formula & case & method & remark & result \\
\hline
a 4-atom Ni cluster on TiN(111), with a full layer of NH in the places of the next N & lowest heaped or upright form & r²SCAN+rVV10 & an idealized termination & closest Ni···Ni contact within the cluster 2.39 Å; shortest adsorbate–N(surface) distance 1.92 Å; overall charge state of the cluster from Bader charge analysis 0.99 e; Hirshfeld-partitioned net spin moment on the supported cluster 3.0 μB; adhesion energy of the cluster to the support, without cluster relaxation energy (positive = attractive) 5.34 eV \\
a 3-atom Ni cluster on graphene & lowest flat-lying form & r²SCAN+rVV10 & - & closest Ni···Ni contact within the cluster 2.26 Å; shortest adsorbate–C(surface) distance 2.03 Å; overall charge state of the cluster from Bader charge analysis 0.68 e; Hirshfeld-partitioned net spin moment on the supported cluster 2.3 μB; adhesion energy of the cluster to the support, without cluster relaxation energy (positive = attractive) 1.82 eV \\
a 4-atom Ni cluster on W(110) & lowest flat-lying form & r²SCAN+rVV10 & - & closest Ni···Ni contact within the cluster 2.54 Å; shortest adsorbate–W(surface) distance 2.37 Å; overall charge state of the cluster from Bader charge analysis -1.50 e; Hirshfeld-partitioned net spin moment on the supported cluster 0.0 μB; adhesion energy of the cluster to the support, without cluster relaxation energy (positive = attractive) 14.96 eV \\
cluster of 3 Ni atoms on the bare NiAl(110) surface & lowest heaped or upright form & r²SCAN+rVV10 & - & closest Ni···Ni contact within the cluster 2.28 Å; shortest adsorbate–Ni(surface) distance 2.32 Å; overall charge state of the cluster from Bader charge analysis -1.34 e; Hirshfeld-partitioned net spin moment on the supported cluster 2.6 μB; adhesion energy of the cluster to the support, without cluster relaxation energy (positive = attractive) 5.28 eV \\
cluster of 3 Ni atoms on α-cristobalite SiO2(101) with 4.9 surface F per nm² & lowest flat-lying form & r²SCAN+rVV10 & - & closest Ni···Ni contact within the cluster 2.22 Å; shortest adsorbate–F(surface) distance 1.98 Å; overall charge state of the cluster from Bader charge analysis 0.33 e; Hirshfeld-partitioned net spin moment on the supported cluster 2.1 μB; adhesion energy of the cluster to the support, without cluster relaxation energy (positive = attractive) 1.52 eV \\
a 6-atom Ni cluster on Rh(111) & lowest heaped or upright form & PBEsol & the program warned about an electronic state & closest Ni···Ni contact within the cluster 2.21 Å; shortest adsorbate–Rh(surface) distance 2.41 Å; overall charge state of the cluster from Bader charge analysis 0.53 e; Hirshfeld-partitioned net spin moment on the supported cluster 4.5 μB; adhesion energy of the cluster to the support, without cluster relaxation energy (positive = attractive) 11.97 eV \\
Ni_4 on clean α-Al2O3(0001) & lowest heaped or upright form & r²SCAN+rVV10 & - & closest Ni···Ni contact within the cluster 2.29 Å; shortest adsorbate–O(surface) distance 1.94 Å; overall charge state of the cluster from Bader charge analysis 0.01 e; Hirshfeld-partitioned net spin moment on the supported cluster 2.2 μB; adhesion energy of the cluster to the support, without cluster relaxation energy (positive = attractive) 4.48 eV \\